Simulation summary

formula & case & functional & remark & Arrhenius activation energy of molecular desorption (250 °C) [eV] & log10 of the rate constant of molecular desorption in s⁻¹ (150 °C) & log10 of the rate constant of molecular desorption in s⁻¹ (250 °C) & log10 of the rate constant of molecular desorption in s⁻¹ (350 °C) \\
\hline
a-SiO2 (4.1 OH/nm²) & bis(2,4-dimethylpentadienyl)ruthenium adsorbed on a full inhibitor layer of acetic acid (bound by AcOH + OH* → C2H3O2* + H2O; 3.4 per nm²), 1.45 nm² cell & transition-state theory on ωB97M-V//r2SCAN+rVV10 & not checked against measurements; one patch of a glass that a learned potential made; the slab has a lower form; with estimated vibrations & 0.76 & 9.9 & 11.7 & 12.8 \\